Simulation summary

GeSi12C (space group R3m), In substituting for Ge (InGe), sublattice concentration 1/4 by TM (remark: doubtful: it includes the strain energy of another functional's geometry) -> substitutional energy 1.55 eV
Ba3SrNb2O9 (space group P-3m1), Na substituting for Ba (NaBa) (12-fold site), sublattice concentration 1/9 by HSE06 (remark: doubtful: the cell's symmetry or starting geometry may have kept it from a lower structure) -> substitutional energy 5.88 eV
Zr3InN2 (space group P6_3/mmc), O substituting for N (ON), sublattice concentration 1/12 by PBEsol -> substitutional energy -1.41 eV
SrCu2AsSb (space group P4/nmm), Sn substituting for Sb (SnSb), sublattice concentration 1/8 by r2SCAN+SOC (remark: doubtful: it includes the strain energy of another functional's geometry) -> substitutional energy 0.68 eV
scheelite-type ZrSiO4, Se substituting for Si (SeSi), sublattice concentration 1/4 by PBEsol -> substitutional energy 7.67 eV
cubic Hf3N4 (space group I-43d), Ni substituting for Hf (NiHf), sublattice concentration 1/12 by r²SCAN -> substitutional energy 7.24 eV
Sc6SbS4 (space group P2_1/m), Bi substituting for Sb (BiSb), sublattice concentration 1/4 by SevenNet-0 (machine-learned potential) -> substitutional energy 0.50 eV
HfCuGaAl (space group Pmmm), In substituting for Ga, 1 in 8 by HSE06 -> substitutional energy 0.75 eV
Sr2SnO4 (space group Cmce), Ag substituting for Sr, 1 in 8 by r2SCAN+D3(BJ) -> substitutional energy 7.21 eV
HgZn2Te3 (space group Pm), Sb substituting for Zn (site 4 of 4), 1 in 8 by PBEsol+D3 (remark: doubtful: it includes the strain energy of another functional's geometry) -> substitutional energy 2.20 eV
TiMo3Se3Te5 (space group P1), S substituting for Se (SSe) (next to 1 Mo and 2 Ti), sublattice concentration 1/6 by r2SCAN+rVV10 -> substitutional energy -0.49 eV
Mg2CdTe3 (space group Cc), Bi substituting for Te (BiTe) (site 1 of 3), sublattice concentration 1/18 by r2SCAN+D3(BJ) (remark: doubtful: it includes the strain energy of another functional's geometry) -> substitutional energy 2.56 eV